orthorhombic Ce₂Ru₅Si₄ (Fmmm) by r²SCAN => largest atomic moment 0.86 μB, magnetisation 0.11 T, size of the spin polarisation at Fermi level 70 %, lead of parallel spins over the best other order 6 meV per magnetic atom
monoclinic Hg₃Te₂Br₂ (C2) by optB86b-vdW => formation energy -0.28 eV/atom
tetragonal BiCuO₂ (P4/nmm) by HSE => calculated least direct gap 1.48 eV, density 9.78 g/cm³, energy above competing phases 301 meV/atom
rhombohedral Y₂O₃ (yttrium sesquioxide) (R3̄c) by r²SCAN => electronic permittivity by r2SCAN 3.86 [experiment: Y2O3 (Ia-3): electronic permittivity 3.64]
K3Pt4In2 (C2/c) by r²SCAN => volume 21.8 Å³/atom
orthorhombic NaO (disodium peroxide) (Cmce) by GGA-PBE => formation energy -1.05 eV/atom [experiment: Na2O2 (P-62m): formation enthalpy -510.9 kJ/mol (298 K)]
trigonal CuCoP₂S₆ (P3̄1c) by r2SCAN+rVV10 => volume 18.3 Å³/atom
orthorhombic Mn₃Ru (Cmcm) by r²SCAN => formation energy -0.13 eV/atom